Simulation summary

When rocksalt titanium(IV) carbide is calculated with phonons alone in r2SCAN, at 300 K, the mean free path of electrons at 300 K in r2SCAN is 23.2 nm.
When Y3VO6 (R-3) is calculated with Meep, on r2SCAN+U with the gap of HSE06, the wire-grid extinction ratio at 193 nm is 4.9 dB and the wire-grid transmittance at 193 nm is 72 %.
When In2HfS3 (P21/m) is calculated with r2SCAN (remark: with spin-orbit coupling), the energy above competing phases is 32 meV/atom.
We ran time-dependent r2SCAN on RuUSb2 (P4/nmm) and found that its main peak of electron energy loss by TDDFT is 17.3 eV.
When HfVO4 (P2/c) (temperature: 300) is calculated with Boltzmann equation in r2SCAN+U, the mean width of the phonons, as a share of their frequency, at 300 K by the Boltzmann equation in r2SCAN+U is 1.94 % and the share of the lattice thermal conductivity that is tunnelling between modes at 300 K by the Boltzmann equation in r2SCAN+U is 5.25 %.
We ran r2SCAN+rVV10 on Y4Bi3Te (R-3m) and found that its volume is 31 Å³/atom.
When Ca4AsCl5 (Cmmm) is calculated with r2SCANh, the static permittivity is 8.
When Zn3V2O8 (trizinc divanadate) (Cmce) is calculated with AMSET without the carriers' screening of phonons (r2SCAN's bands fitted to HSE06's, with spin-orbit coupling), the share of polar phonons in the pure crystal's scattering of electrons at 900 K is 99 %, the ratio of the best axis's peak power factor with electrons at 900 K by AMSET to the worst axis's at that doping is 3.3, the peak power factor with electrons at 900 K by AMSET along the best axis is 1.9 μW/(cm K²), the conductivity with 10¹⁹ electrons per cm³ at 900 K by AMSET is 0.00 S/cm and the mobility with 10¹⁹ electrons per cm³ at 900 K by AMSET is 0.0 cm²/(V s).
When La2Si3O9 (P6_3/m) is calculated with r2SCAN0, the calculated least direct gap is 7.42 eV, the density is 4.18 g/cm³ and the energy above competing phases is 44 meV/atom.
We ran r2SCAN on TiMo2B2 (P4/mbm) and found that its product of λ and the phonons' mean square energy in r2SCAN, with any correction for spin-orbit coupling is 286 meV² and its logarithmic mean energy of the phonons that couple is 33.0 meV.
When GaMg2AgTe4 (I-42m) is calculated with strained cells' levels (r2SCAN, without spin-orbit coupling), the holes' deformation potential is 0.8 eV.
We ran r2SCAN on Al2C (P63/mmc) and found that its net moment is 0.0 μB/atom.